Relaxed structures from a DFT study of the etch step (*N)2(*NH)Si(OH) + HF(g) + H2O(g) → (*N)2(*NH)SiF + H2O(g) + H2O(g) (HF replacing OH, with H2O as the proton's relay) on β-Si3N4(0001) with 6.0 OH and 6.0 NH per nm²

They can include metastable forms, forms that only their symmetry keeps from distorting, and reference structures, such as a clean host or a free molecule. Many lattices were held, and may come from another functional. Learned potentials proposed many of the starting structures, and made any amorphous part.

A slab (1 F, 39 H, 60 N, 10 O and 45 Si atoms), relaxed in r2SCAN+rVV10 with the first 60 atoms held:
155
Lattice="13.1581 0 0 -6.5791 11.3953 0 0 0 25" pbc="T T F"
H 10.907 0.976 6
H 6.859 1.361 6
H 1.971 1.461 6
H 4.328 4.775 6
H 0.28 5.159 6
H 8.55 5.26 6
H -2.251 8.573 6
H 6.859 8.958 6
H 1.971 9.058 6
H 4.546 1.866 6.36
H -0.657 2.727 6.36
H 9.269 3.005 6.359
H -2.033 5.664 6.36
H 5.922 6.525 6.36
H 2.689 6.803 6.359
H 4.546 9.463 6.36
H -0.657 10.323 6.36
H -3.89 10.602 6.359
N 8.772 0 7.197
Si 10.487 0.212 7.197
Si 7.731 1.379 7.197
Si 1.52 2.207 7.197
N -0.203 2.392 7.197
N 4.609 2.426 7.197
N 8.752 2.779 7.197
N 2.193 3.798 7.197
Si 3.908 4.011 7.197
Si 1.152 5.177 7.197
Si 8.099 6.006 7.197
N -1.97 6.225 7.197
N 6.376 6.191 7.197
N 2.173 6.577 7.197
N -4.386 7.597 7.197
Si -2.672 7.809 7.197
Si 7.731 8.975 7.197
Si 1.52 9.804 7.197
N -0.203 9.989 7.197
N 4.609 10.023 7.197
N -4.406 10.375 7.197
N 4.386 0 8.649
N 10.985 1.02 8.649
N 1.97 1.372 8.649
N 6.783 1.406 8.649
Si 5.059 1.591 8.649
Si -1.152 2.42 8.649
Si 9.251 3.586 8.649
N -2.193 3.799 8.649
N 4.406 4.818 8.649
N 0.203 5.205 8.649
N 8.549 5.171 8.649
Si -1.52 5.389 8.649
Si 5.427 6.218 8.649
Si 2.672 7.384 8.649
N 4.386 7.597 8.649
N -2.173 8.617 8.649
N 1.97 8.969 8.649
N 6.782 9.003 8.649
Si 5.059 9.188 8.649
Si -1.152 10.017 8.649
Si -3.908 11.183 8.649
Si 10.487 0.203 10.1
Si 7.74 1.39 10.095
Si 1.508 2.21 10.096
N -0.218 2.392 10.098
N 4.618 2.411 10.098
N 8.76 2.793 10.098
N 2.194 3.8 10.121
Si 3.914 3.998 10.099
Si 1.159 5.188 10.102
Si 8.083 6.007 10.099
N -1.965 6.205 10.101
N 6.357 6.201 10.101
N 2.188 6.587 10.097
N -4.388 7.598 10.126
Si -2.664 7.792 10.098
Si 7.739 8.988 10.098
Si 1.506 9.804 10.096
N -0.219 9.988 10.098
N 4.613 10.009 10.102
N -4.389 10.385 10.096
N 2.19 11.393 10.113
N 1.979 1.383 11.537
N 6.803 1.426 11.546
N -2.164 8.589 11.55
N 1.943 8.966 11.544
Si -3.893 11.208 11.542
N 10.975 1.001 11.552
Si 5.086 1.589 11.56
Si -1.163 2.401 11.563
Si 9.241 3.604 11.563
N 10.958 3.793 11.648
N 4.421 4.792 11.551
N 0.219 5.222 11.552
N 8.516 5.177 11.552
Si -1.5 5.374 11.566
Si 5.412 6.207 11.564
Si 2.662 7.393 11.563
N 6.798 9.043 11.556
Si 5.071 9.19 11.566
Si -1.158 9.995 11.561
N 4.385 7.601 11.665
N -2.177 11.393 11.651
N -0.141 2.4 12.915
Si 10.47 0.237 13.023
Si 7.735 1.352 13.011
Si 1.534 2.214 13.005
N 4.576 2.442 12.968
N 8.751 2.734 12.97
Si 3.895 4.018 13.019
Si 1.141 5.136 13.03
Si 8.116 6.024 13.018
N -2.02 6.236 12.966
N 6.414 6.234 12.967
N 2.18 6.512 12.959
Si -2.684 7.81 13.016
Si 7.744 8.977 13.009
Si 1.533 9.805 13.009
N -0.17 10.005 12.972
N 4.571 10.041 12.996
N -4.358 10.338 12.965
N 2.189 11.381 13.12
N 2.202 3.787 13.156
N -4.389 7.611 13.154
H 4.119 1.819 13.635
H 9.525 2.643 13.632
H -2.453 5.613 13.648
H 2.944 6.431 13.632
H 6.09 6.924 13.644
H 4.038 9.421 13.613
H -3.548 10.177 13.571
H -0.465 10.731 13.628
H -0.637 2.543 13.789
H 1.973 0.355 13.994
H 5.944 9.571 14.074
H 8.451 4.242 14.245
H 1.877 8.026 14.247
H -1.314 9.001 14.243
O 10.929 1.184 14.259
O 2.011 1.301 14.288
O 6.754 1.299 14.315
H 6.036 1.952 14.256
O 4.358 4.884 14.323
H 5.281 5.181 14.259
O 8.633 5.195 14.323
H -0.522 5.788 14.301
O -2.233 8.691 14.315
O 2.074 8.976 14.307
O 6.75 9.049 14.314
O 0.199 5.144 14.354
H 10.992 0.801 15.17
H -5.934 10.312 15.703
H 1.044 0.42 15.813
O -5.98 11.092 16.286
H 5.778 11.368 16.505
F 11.373 0.13 16.563

A slab (1 F, 39 H, 60 N, 10 O and 45 Si atoms), relaxed in r2SCAN+rVV10 with the first 60 atoms held:
155
Lattice="13.1581 0 0 -6.5791 11.3953 0 0 0 25" pbc="T T F"
H 10.907 0.976 6
H 6.859 1.361 6
H 1.971 1.461 6
H 4.328 4.775 6
H 0.28 5.159 6
H 8.55 5.26 6
H -2.251 8.573 6
H 6.859 8.958 6
H 1.971 9.058 6
H 4.546 1.866 6.36
H -0.657 2.727 6.36
H 9.269 3.005 6.359
H -2.033 5.664 6.36
H 5.922 6.525 6.36
H 2.689 6.803 6.359
H 4.546 9.463 6.36
H -0.657 10.323 6.36
H -3.89 10.602 6.359
N 8.772 0 7.197
Si 10.487 0.212 7.197
Si 7.731 1.379 7.197
Si 1.52 2.207 7.197
N -0.203 2.392 7.197
N 4.609 2.426 7.197
N 8.752 2.779 7.197
N 2.193 3.798 7.197
Si 3.908 4.011 7.197
Si 1.152 5.177 7.197
Si 8.099 6.006 7.197
N -1.97 6.225 7.197
N 6.376 6.191 7.197
N 2.173 6.577 7.197
N -4.386 7.597 7.197
Si -2.672 7.809 7.197
Si 7.731 8.975 7.197
Si 1.52 9.804 7.197
N -0.203 9.989 7.197
N 4.609 10.023 7.197
N -4.406 10.375 7.197
N 4.386 0 8.649
N 10.985 1.02 8.649
N 1.97 1.372 8.649
N 6.783 1.406 8.649
Si 5.059 1.591 8.649
Si -1.152 2.42 8.649
Si 9.251 3.586 8.649
N -2.193 3.799 8.649
N 4.406 4.818 8.649
N 0.203 5.205 8.649
N 8.549 5.171 8.649
Si -1.52 5.389 8.649
Si 5.427 6.218 8.649
Si 2.672 7.384 8.649
N 4.386 7.597 8.649
N -2.173 8.617 8.649
N 1.97 8.969 8.649
N 6.782 9.003 8.649
Si 5.059 9.188 8.649
Si -1.152 10.017 8.649
Si -3.908 11.183 8.649
Si 10.485 0.201 10.096
Si 7.74 1.39 10.095
Si 1.506 2.212 10.093
N -0.219 2.391 10.099
N 4.612 2.41 10.097
N 8.761 2.793 10.098
N 2.193 3.801 10.124
Si 3.914 4 10.099
Si 1.161 5.193 10.101
Si 8.084 6.007 10.097
N -1.963 6.206 10.101
N 6.358 6.199 10.099
N 2.192 6.588 10.099
N -4.385 7.595 10.115
Si -2.665 7.792 10.096
Si 7.738 8.983 10.101
Si 1.504 9.804 10.097
N -0.222 9.994 10.098
N 4.619 10.012 10.101
N -4.393 10.385 10.1
N 2.187 11.392 10.109
N 10.955 1.016 11.541
N 1.971 1.382 11.539
N 6.796 1.432 11.543
N 4.421 4.798 11.549
N 8.518 5.173 11.548
N -2.164 8.593 11.545
N 1.937 8.966 11.545
Si 5.079 1.587 11.556
Si -1.169 2.398 11.561
Si 9.243 3.603 11.562
N 0.223 5.227 11.554
Si -1.498 5.378 11.566
Si 5.414 6.215 11.562
Si 2.67 7.404 11.564
N 6.804 9.026 11.558
Si 5.081 9.203 11.576
Si -1.16 9.998 11.562
Si -3.907 11.201 11.554
N 10.962 3.796 11.656
N 4.39 7.609 11.664
N -2.189 11.392 11.663
N -0.145 2.393 12.923
Si 10.456 0.237 13.009
Si 7.726 1.358 13.01
Si 1.534 2.231 12.987
N 4.569 2.446 12.962
N 8.751 2.736 12.971
Si 3.898 4.026 13.015
Si 1.147 5.153 13.027
Si 8.116 6.025 13.008
N -2.01 6.239 12.97
N 6.412 6.23 12.97
N 2.187 6.522 12.962
Si -2.686 7.812 13.007
Si 7.727 8.965 13.028
Si 1.541 9.808 13.013
N -0.17 10.007 12.971
N 4.58 10.082 12.956
N -4.398 10.352 12.991
N -4.382 7.604 13.116
N 2.175 11.393 13.111
N 2.202 3.797 13.163
H 4.11 1.82 13.624
H 9.512 2.659 13.647
H -2.471 5.617 13.636
H 2.949 6.447 13.637
H 6.1 6.937 13.637
H -3.587 10.184 13.594
H -0.463 10.736 13.623
H 4.312 9.472 13.725
H -0.609 2.715 13.766
H 1.935 0.37 14.031
H 6.021 1.974 14.226
H 8.445 4.248 14.241
H 5.283 5.202 14.233
H -1.317 9.015 14.213
O 10.875 1.152 14.295
O 2.042 1.328 14.281
O 6.739 1.324 14.313
O 4.37 4.879 14.325
O 0.192 5.145 14.346
O 8.638 5.199 14.317
H -0.544 5.772 14.268
H 1.861 8.036 14.255
O -2.234 8.698 14.306
O 2.049 8.986 14.326
O 6.795 8.872 14.357
H 6.412 9.675 14.747
H 11.462 0.714 14.938
F 5.94 11.059 15.822
H 1.514 1.378 15.872
H 0.058 0.264 16.262
O 0.993 1.187 16.695
H 1.608 0.87 17.363
